Calculated properties

PbSnSbCl (space group R3m, No. 160), (0001) biaxial strain, ε_∥ = +2%, ε_⊥ = 0 by DFT-PBEsol -> lowest optical phonon at the zone centre (negative if imaginary) 45.01 cm⁻¹
PtS (space group P4₂/mmc, No. 131), (100) biaxial strain, ε_∥ = +3%, ε_⊥ = 0 by MACE-MPA-0 (machine-learned potential) -> lowest optical phonon at the zone centre (negative if imaginary) 88.71 cm⁻¹
ordered Al₀.₇₅Ga₀.₂₅N (space group Pm3̄m, No. 221), (001) in-plane biaxial strain of +2.25% by LAK -> volume 8.8 Å³/atom
Ruddlesden-Popper Sr₂ZrO₄ (space group I4/mmm, No. 139), 4 GPa by DFT-PBE -> bulk modulus 136 GPa
RuCo₄Si₁₀ (space group R3̄m, No. 166), +3% [0001] uniaxial strain, lateral dimensions fixed by DFT-PBE -> mean distance to the nearest neighbour 2.338 Å, shortest distance from Ru to its first shell of neighbours 2.482 Å, longest distance from Ru to its first shell of neighbours 2.614 Å
BaAu4Bi2 (space group R-3m), +1% biaxial strain in the (0001) plane by DFT-PBE -> strain normal to the (0001) plane -1.101 %
TiCu3O4 (space group P2/m), at 3 GPa by DFT (r2SCAN) -> volume 11.2 Å³/atom
MgS (space group P63mc) by WC -> calculated band gap 3.43 eV